adsorbed H atom on CH3-precovered Rh(111), CH3 precoverage 6.0 × 10¹⁴ cm⁻², simulation cell of 1.01 nm² in the surface plane
functional: rev-vdW-DF2
remark: the search may have missed a lower arrangement of the layer
d_min(H–Rh), adsorbate H to surface Rh: 1.84 Å